At the PBEsol level, a sulfur substitutional on chlorine in LiH2OCl [#51] (1 out of 8) shows a net spin magnetic moment per cell of 1 μ_B and a maximum local spin moment of 0.485 μ_B. According to HSE12s, a scandium substitutional on magnesium in MgFeBi2O6 [#146] (1 out of 4) has a net spin magnetic moment per cell of 17 μ_B and a maximum local spin moment of 4.299 μ_B.